Computed values

aqueous conversion of [La(C3H2O4)(OH)(H2O)6] (distorted dodecahedral, singlet, ligand bound by 1 carboxyl O) to [La(C3H2O4)(OH)(H2O)3] (octahedral, singlet, ligand bound by 2 carboxyl O), balanced by liquid water; ligand, in any protonation state: malonate; r2SCAN-D4/SMD//B3LYP-D4 with no outer waters (remark: not checked against measurements); ΔG⦵ at 25 °C: 6.3 kJ/mol
aqueous conversion of [La(C6H4O2)2(H2O)5]⁻ (distorted capped square antiprismatic, singlet, ligand bound by 4 phenolic O) to [La(C6H4O2)2(H2O)5]⁻ (dodecahedral, singlet, ligand bound by 3 phenolic O), ligand, in any protonation state: catecholate; LC-ωPBE-D3(BJ)/SMD//B3LYP-D4 with no outer waters (remark: not checked against measurements); ΔG⦵ at 25 °C: 7.3 kJ/mol
aqueous conversion of [Cr(C2H7NO)(C2H8NO)(OH)(H2O)2]³⁺ (octahedral, quartet, ligand bound by 2 alcohol OH and 1 amine N, protonated at amine N and coordinated alcohol O ×2) to [Cr(C2H7NO)(C2H8NO)(OH)(H2O)3]³⁺ (octahedral, quartet, ligand bound by 1 alcohol OH and 1 amine N, protonated at alcohol O, amine N and coordinated alcohol O), balanced by liquid water; ligand, in any protonation state: ethanolamine; PBE0-D3(BJ)/SMD//B3LYP-D4 with no outer waters (remark: not checked against measurements); ΔG⦵ at 25 °C: 8.9 kJ/mol
aqueous conversion of [Fe(NH2OH)2(H2O)4]²⁺ (octahedral, quintet, ligand bound by 1 O on N and 1 amine N, protonated at O on N and amine N) to [Fe(NH2OH)2(H2O)3]²⁺ (trigonal bipyramidal, quintet, ligand bound by 2 O on N, protonated at amine N ×2), balanced by liquid water; ligand, in any protonation state: hydroxylamine; PBE0-D3(BJ)/SMD//B3LYP-D4 with no outer waters (remark: not checked against measurements); ΔG⦵ at 25 °C: 17.8 kJ/mol
aqueous conversion of [Zr(C2H3O2)(OH)(H2O)5]²⁺ (dodecahedral, singlet, ligand bound by 2 carboxyl O) to [Zr(C2H3O2)(OH)(H2O)4]²⁺ (pentagonal bipyramidal, singlet, ligand bound by 2 carboxyl O), balanced by liquid water; ligand, in any protonation state: acetate; PBE0-D3(BJ)/SMD//B3LYP-D4 with no outer waters (remark: not checked against measurements); ΔG⦵ at 25 °C: -6.3 kJ/mol
aqueous conversion of [TaO(C2H4NO2)2(OH)2]⁻ (pentagonal bipyramidal, singlet, ligand bound by 2 amine N and 2 carboxyl O) to [TaO(C2H4NO2)(C2H5NO2)(OH)3]⁻ (octahedral, singlet, ligand bound by 2 carboxyl O, protonated at amine N), balanced by liquid water; ligand, in any protonation state: glycinate; LC-ωPBE-D3(BJ)/SMD//B3LYP-D4 with no outer waters (remark: not checked against measurements); ΔG⦵ at 25 °C: 29.5 kJ/mol
aqueous conversion of [Co(C3H4N2)2(OH)(H2O)3]⁺ (octahedral, quartet, ligand bound by 2 ring N, protonated at ring N ×2) to [Co(C3H3N2)(C3H4N2)(H2O)4]⁺ (octahedral, quartet, ligand bound by 2 ring N, protonated at ring N), balanced by liquid water; ligand, in any protonation state: pyrazole; ωB97M-V/SMD//B3LYP-D4 with 12 explicit outer waters and a learned potential's vibrations (remark: not checked against measurements; unsure by about 10 kJ/mol); ΔG⦵ at 25 °C: 4.0 kJ/mol
aqueous conversion of [V(C3H2O4)(H2O)4]⁺ (octahedral, triplet, ligand bound by 2 carboxyl O) to [V(C3H3O4)(OH)(H2O)4]⁺ (octahedral, triplet, ligand bound by 1 carboxyl O, protonated at carboxyl O), balanced by liquid water; ligand, in any protonation state: malonate; PBE0-D3(BJ)/SMD//B3LYP-D4 with no outer waters (remark: not checked against measurements); ΔG⦵ at 25 °C: 15.9 kJ/mol
the aqueous conversion of [SnI(H2O)5]⁺ (pentagonal pyramidal, singlet) to [SnI(H2O)3]⁺ (seesaw, singlet), balanced by liquid water; PBE0-D3(BJ)/SMD//B3LYP-D4 with no outer waters (remark: not checked against measurements; a structure keeps a stray imaginary mode); ΔG⦵ at 25 °C: -18.6 kJ/mol
aqueous conversion of [Co(C4H5NO4)(H2O)3] (octahedral, quartet, ligand bound by 1 amine N and 2 carboxyl O) to [Co(C4H5NO4)(H2O)2] (square pyramidal, quartet, ligand bound by 1 amine N and 2 carboxyl O), balanced by liquid water; ligand, in any protonation state: L-aspartate; LC-ωPBE-D3(BJ)/SMD//B3LYP-D4 with no outer waters (remark: not checked against measurements); ΔG⦵ at 25 °C: 13.3 kJ/mol
the aqueous conversion of [Co(C2H2N3)(C2H3N3)(H2O)4]⁺ (octahedral, quartet, ligand bound by 2 ring N, protonated at ring N) to [Co(C2H2N3)(C2H3N3)(H2O)3]⁺ (trigonal bipyramidal, quartet, ligand bound by 2 ring N, protonated at ring N), balanced by liquid water; ligand, in any protonation state: 1,2,4-triazole; PBE0-D3(BJ)/SMD//B3LYP-D4 with no outer waters (remark: not checked against measurements); ΔG⦵ at 25 °C: 7.8 kJ/mol
the aqueous conversion of [Sn(C2H7O7P2)(H2O)4]⁺ (roughly square pyramidal, singlet, ligand bound by 1 phosphoryl O, protonated at alcohol O and phosphoryl O ×3) to [Sn(C2H7O7P2)(H2O)2]⁺ (seesaw, singlet, ligand bound by 2 phosphoryl O, protonated at alcohol O and phosphoryl O ×3), balanced by liquid water; ligand, in any protonation state: 1-hydroxyethane-1,1-diphosphonate; r2SCAN-D4/SMD//B3LYP-D4 with no outer waters (remark: not checked against measurements); ΔG⦵ at 25 °C: -6.0 kJ/mol
the aqueous conversion of [Pb(H2PO4)2(H2O)3] (roughly square pyramidal, singlet, ligand bound by 2 phosphoryl O, protonated at phosphoryl O ×4) to [Pb(H2PO4)2(H2O)] (trigonal pyramidal, singlet, ligand bound by 2 phosphoryl O, protonated at phosphoryl O ×4), balanced by liquid water; ligand, in any protonation state: phosphate; r2SCAN-D4/SMD//B3LYP-D4 with no outer waters (remark: not checked against measurements); ΔG⦵ at 25 °C: -1.9 kJ/mol
the aqueous conversion of [Te(C2HO4)(OH)3] (seesaw, singlet, ligand bound by 1 carboxyl O, protonated at carboxyl O) to [Te(C2O4)(OH)2(H2O)] (square pyramidal, singlet, ligand bound by 2 carboxyl O), balanced by liquid water; ligand, in any protonation state: oxalate; ωB97M-V/SMD//B3LYP-D4 with no outer waters (remark: not checked against measurements); ΔG⦵ at 25 °C: 8.5 kJ/mol
aqueous conversion of [Ru(C2H6O7P2)(H2O)4] (octahedral, singlet, ligand bound by 2 phosphoryl O, protonated at alcohol O and phosphoryl O ×2) to [Ru(C2H6O7P2)(H2O)5] (octahedral, singlet, ligand bound by 1 phosphoryl O, protonated at alcohol O and phosphoryl O ×2), balanced by liquid water; ligand, in any protonation state: 1-hydroxyethane-1,1-diphosphonate; ωB97M-V/SMD//B3LYP-D4 with 12 explicit outer waters and a learned potential's vibrations (remark: not checked against measurements; unsure by about 10 kJ/mol); ΔG⦵ at 25 °C: 18.0 kJ/mol
aqueous conversion of [Mn(C5H7O2)(OH)(H2O)2] (distorted trigonal bipyramidal, sextet, ligand bound by 2 carbonyl O) to [Mn(C5H7O2)(OH)(H2O)] (tetrahedral, sextet, ligand bound by 2 carbonyl O), balanced by liquid water; ligand, in any protonation state: acetylacetonate; LC-ωPBE-D3(BJ)/SMD//B3LYP-D4 with no outer waters (remark: not checked against measurements); ΔG⦵ at 25 °C: 0.8 kJ/mol
aqueous conversion of [Ca(C2H4O7P2)(H2O)5]²⁻ (pentagonal bipyramidal, singlet, ligand bound by 2 phosphoryl O, protonated at alcohol O) to [Ca(C2H4O7P2)(H2O)4]²⁻ (pentagonal bipyramidal, singlet, ligand bound by 3 phosphoryl O, protonated at alcohol O), balanced by liquid water; ligand, in any protonation state: 1-hydroxyethane-1,1-diphosphonate; r2SCAN-D4/SMD//B3LYP-D4 with no outer waters (remark: not checked against measurements); ΔG⦵ at 25 °C: -0.2 kJ/mol
the aqueous conversion of [Hf(HPO4)(H2PO4)(OH)3(H2O)]²⁻ (distorted octahedral, singlet, ligand bound by 2 phosphoryl O, protonated at phosphoryl O ×3) to [Hf(H2PO4)2(OH)4]²⁻ (octahedral, singlet, ligand bound by 2 phosphoryl O, protonated at phosphoryl O ×4), balanced by liquid water; ligand, in any protonation state: phosphate; PBE0-D3(BJ)/SMD//B3LYP-D4 with no outer waters (remark: not checked against measurements); ΔG⦵ at 25 °C: 6.1 kJ/mol
aqueous conversion of [Ti(C6H4O2)(H2O)4]⁺ (octahedral, doublet, ligand bound by 2 phenolic O) to [Ti(C6H5O2)(OH)(H2O)4]⁺ (octahedral, doublet, ligand bound by 1 phenolic O, protonated at phenolic O), balanced by liquid water; ligand, in any protonation state: catecholate; ωB97M-V/SMD//B3LYP-D4 with 12 explicit outer waters and a learned potential's vibrations (remark: not checked against measurements; unsure by about 10 kJ/mol); ΔG⦵ at 25 °C: 30.0 kJ/mol
the aqueous conversion of [Mo(C2H3O2)(OH)3(H2O)2] (distorted octahedral, triplet, ligand bound by 1 carboxyl O) to [MoO(C2H3O2)(OH)(H2O)3] (octahedral, singlet, ligand bound by 1 carboxyl O), balanced by liquid water; ligand, in any protonation state: acetate; PBE0-D3(BJ)/SMD//B3LYP-D4 with no outer waters (remark: not checked against measurements); ΔG⦵ at 25 °C: 36.2 kJ/mol
aqueous conversion of [Zr(C4H2O4)(OH)2(H2O)2] (distorted octahedral, singlet, ligand bound by 2 carboxyl O) to [Zr(C4H3O4)(OH)3(H2O)2] (octahedral, singlet, ligand bound by 1 carboxyl O, protonated at carboxyl O), balanced by liquid water; ligand, in any protonation state: maleate; r2SCAN-D4/SMD//B3LYP-D4 with no outer waters (remark: not checked against measurements); ΔG⦵ at 25 °C: -1.0 kJ/mol
the aqueous conversion of [TiO(H3SiO4)2(OH)2]²⁻ (distorted square pyramidal, singlet, ligand bound by 2 O, protonated at O ×6) to [Ti(H3SiO4)2(OH)4]²⁻ (octahedral, singlet, ligand bound by 2 O, protonated at O ×6), balanced by liquid water; ligand, in any protonation state: silicate; PBE0-D3(BJ)/SMD//B3LYP-D4 with no outer waters (remark: not checked against measurements); ΔG⦵ at 25 °C: 12.1 kJ/mol
aqueous conversion of [Cd(C4H5O6)(H2O)6]⁺ (capped trigonal prismatic, singlet, ligand bound by 1 carboxyl O, protonated at alcohol O ×2 and carboxyl O) to [Cd(C4H5O6)(H2O)4]⁺ (octahedral, singlet, ligand bound by 2 carboxyl O, protonated at alcohol O ×2 and carboxyl O), balanced by liquid water; ligand, in any protonation state: L-tartrate; LC-ωPBE-D3(BJ)/SMD//B3LYP-D4 with no outer waters (remark: not checked against measurements); ΔG⦵ at 25 °C: -24.7 kJ/mol
the aqueous conversion of [As(C2H3O2)2(OH)] (trigonal pyramidal, singlet, ligand bound by 2 carboxyl O) to [As(C2H3O2)2(OH)(H2O)] (seesaw, singlet, ligand bound by 2 carboxyl O), balanced by liquid water; ligand, in any protonation state: acetate; LC-ωPBE-D3(BJ)/SMD//B3LYP-D4 with no outer waters (remark: not checked against measurements); ΔG⦵ at 25 °C: 27.3 kJ/mol